| Formula | Case | Functional | Remark | C_Q(¹⁷O) [MHz] |
|---|---|---|---|---|
| low-density amorphous structure of InGaZnO₄ at 5.53 grams per cubic centimetre | O atom (bonded to 1 In, 1 Ga and 1 Zn; 2.71 Å from the defect) at an O vacancy (charge 0; the missing O was bonded to 1 In, 2 Ga and 1 Zn; nearest metals Zn at 1.5 Å, Ga at 1.7 Å, Ga at 2.3 Å, In at 2.4 Å and Ga at 3.7 Å) | HSE06 on r2SCAN geometries | such values missed their lab check; a learned potential made the glass | 4.42 |
| amorphous In-Ga-Zn oxide (In:Ga:Zn = 1:1:4) | O atom (bonded to 2 Ga and 2 Zn; 2.75 Å from the defect) at an O vacancy holding one H (charge -1; as H on metal; the missing O was bonded to 2 Ga and 1 Zn; nearest metals Ga at 1.8 Å, Zn at 1.9 Å, Ga at 2.7 Å, Ga at 3.1 Å and Ga at 3.4 Å) | HSE06 on r2SCAN geometries | such values missed their lab check; a learned potential made the glass; it may ionize in a larger cell; metals trap two of the electrons, and in HSE06 such forms are almost never as stable as charge +1 | 3.91 |
| amorphous mixed oxide of indium, gallium and zinc in the atomic proportions 4:2:3 | O atom (bonded to 2 In and 1 Ga; 1.86 Å from the defect) at interstitial H (charge -1; as a hydroxyl; nearest metals In at 2.4 Å, In at 2.5 Å, Ga at 2.9 Å, Ga at 2.9 Å and In at 3.1 Å) | LAK on r2SCAN geometries | such values missed their lab check; a learned potential made the glass; it may ionize in a larger cell; metals trap two of the electrons, and in HSE06 such forms are almost never as stable as charge +1; includes a lasting rearrangement of the glass | 3.32 |
| amorphous In-Ga-Zn oxide (In:Ga:Zn = 1:3:6) | O atom (bonded to 1 In and 3 Zn; 3.90 Å from the defect) at interstitial H (charge -1; as a hydroxyl; nearest metals Ga at 2.4 Å, Zn at 2.6 Å, In at 2.7 Å, In at 2.7 Å and Zn at 3.0 Å) | HSE06 on r2SCAN geometries | such values missed their lab check; a learned potential made the glass; metals trap two of the electrons, and in HSE06 such forms are almost never as stable as charge +1 | 1.39 |